Calculated properties

## hafnium tin sulfide (HfSnS₄) (space group Pc, no. 7)
AM05 results
remark: doubtful: it includes the strain energy of another functional's geometry
formation energy: -0.84 eV per atom

## SnGeSi₂O₈ (space group P-1, no. 2)
MACE-MPA-0 (machine-learned potential) results
volume: 9.5 Å³ per atom